DFT results

Measurements on MoVO5 (P4/n) find an optical gap of 0.9 eV (direct allowed extrapolation, lower of two edges, photoacoustic spectroscopy). With HSE06, we obtain for MoVO5 (P4/n, #85) a computed band gap E_g of 3.06 eV. Calculations on PbCa3S4 (P21/m, #11) with HSE06 yield a computed band gap E_g of 3.16 eV. With r2SCAN, we obtain for TiLaSrN3 (C2/c, #15) a computed band gap E_g of 2.31 eV. Calculations on Sc3Li2RbO6 (P63/mmc, #194) with r²SCAN+rVV10 yield a computed band gap E_g of 4.08 eV. With r²SCANh, we obtain for BiYSr4Se4 (I4/m, #87) a computed band gap E_g of 1.74 eV. Calculations on BaCsSb (P4/nmm, #129) with HSE06+D3 yield a computed band gap E_g of 1.78 eV. Calculations on Y2Si2O7 (C2/m, #12) with r²SCAN+rVV10 yield a computed band gap E_g of 4.33 eV. Calculations on Mo2Ga3Y3O12 (Ia-3d, #230) with HSE06 yield a computed band gap E_g of 2.52 eV. Calculations on Ca2Cs3F7 (P4/mmm, #123) with r²SCAN+rVV10 yield a computed band gap E_g of 7.13 eV. Calculations on Hf5Sc5C2N8 (R-3m, #166) with r2SCAN yield a computed band gap E_g of 0.00 eV. With HSE06, we obtain for Sn2ThO4 (I4/mmm, #139) a computed band gap E_g of 1.27 eV. With HSE06, we obtain for ScNa3Br6 (P21/c, #14) a computed band gap E_g of 4.58 eV.